DFT results

compound & system & theory & result \\
\hline
interstitial hydrogen just below the platinum (111) surface & most favorable subsurface site in the 2.15–4.3 Å depth range for the most weakly adsorbed atom at a coverage of 10.6 H atoms per nm² (5 per supercell), the rest left on the surface & rev-vdW-DF2 & maximal host-lattice displacement u_max produced jointly by all H atoms in the cell 0.15 Å; energy cost of the host-lattice distortion caused by all H atoms in the cell together 0.43 eV \\
interstitial fluorine just below the niobium (110) surface & 1.6 fluorine atoms per nm², in the most stable of the sites lying 2.15 to 4.3 Å under the surface & rev-vdW-DF2 & maximum host-atom displacement 0.54 Å; host strain energy E_strain 1.26 eV \\
subsurface interstitial O under the N-terminated ε-TaN(10-11) surface & the most weakly bound atom of an adsorbed layer of 4.8 O atoms/nm² (4 per cell), with the others left on the surface, most stable site 2.15 to 4.3 Å deep & rev-vdW-DF2 & maximal host-lattice displacement u_max produced jointly by all O atoms in the cell 0.14 Å; energy cost of the host-lattice distortion caused by all O atoms in the cell together 0.92 eV \\
H absorbed interstitially below the stepped Rh(211) surface & most favorable subsurface site in the 2.15–4.3 Å depth range for the most weakly adsorbed atom at a coverage of 15.5 H atoms per nm² (11 per supercell), the rest left on the surface & rev-vdW-DF2 & maximal host-lattice displacement u_max produced jointly by all H atoms in the cell 0.11 Å; energy cost of the host-lattice distortion caused by all H atoms in the cell together 0.32 eV \\